Simulation summary

Within HSE06, ScCrFeCoO₆ in R3 (remark: doubtful: it includes the strain energy of another functional's geometry) is found to have an energy of mixing ΔE_mix (reference states: Cr₂FeCoO₆ and Sc₂FeCoO₆, both in space group R3) of -17.13 meV per atom.